Calculated properties

Calculations on an O atom (bonded to 2 In and 2 Ga at 1.85 to 2.29 Å) in a-InGaO (In:Ga = 2:1) (defect-free, melt-quenched sample 4) with LAK on r2SCAN geometries (remark: such values missed their lab check; a learned potential made the glass) yield a ¹⁷O NMR quadrupolar coupling parameter C_Q of -2.29 MHz.
Calculations on an O atom (bonded to 3 Ga; 3.18 Å from the defect) at an O vacancy with one H 2.7 Å away (charge -1; as H on metal; the missing O was bonded to 1 In and 2 Ga; the metals nearest to the vacant site are Ga at 0.8 Å, In at 2.3 Å, Ga at 2.8 Å, Ga at 3.2 Å and Ga at 3.5 Å) in a-InGaO (In:Ga = 1:2) with HSE06 on r2SCAN geometries (remark: such values missed their lab check; a learned potential made the glass; metals trap two of the electrons, and in HSE06 such forms are almost never as stable as charge +1) yield a ¹⁷O NMR quadrupolar coupling parameter C_Q of 5.78 MHz.
Calculations on an O atom (bonded to 2 Ga and 1 Zn; 2.39 Å from the defect) at an O vacancy (charge +2; the missing O was bonded to 2 Ga and 1 Zn; nearest metals Zn at 2.1 Å, Ga at 2.4 Å, Ga at 2.6 Å, Ga at 2.9 Å and Ga at 3.2 Å) in amorphous Ga-Zn oxide (Ga:Zn = 5:1) with HSE06 on r2SCAN geometries (remark: such values missed their lab check; a learned potential made the glass) yield a ¹⁷O NMR quadrupolar coupling parameter C_Q of 6.89 MHz.
With LAK on r2SCAN geometries, we obtain for an O atom (bonded to 2 In and 2 Ga; 2.61 Å from the defect) at an O vacancy holding one H (charge -1; as H on metal; the missing O was bonded to 4 Ga; nearest metals Ga at 1.4 Å, Ga at 1.8 Å, Ga at 2.3 Å, Ga at 2.5 Å and Ga at 3.3 Å) in amorphous In-Ga oxide (In:Ga = 1:5) (remark: such values missed their lab check; a learned potential made the glass; it may ionize in a larger cell; metals trap two of the electrons, and in HSE06 such forms are almost never as stable as charge +1) a ¹⁷O NMR quadrupolar coupling parameter C_Q of 2.67 MHz.